Q: What does r²SCAN+rVV10 give for PbBi4Te7 [P-3m1]?
A: The bulk modulus is 31 GPa.

Task: estimate the r²SCAN result for MnCrVS4 [Cm].
Answer: bulk modulus 76 GPa

Task: estimate the r²SCAN result for Sc6PdAl5 [Cmmm].
Answer: bulk modulus 86 GPa

Q: What does r²SCAN+rVV10 give for K2HgS2 [Pbcm]?
A: The bulk modulus is 20 GPa.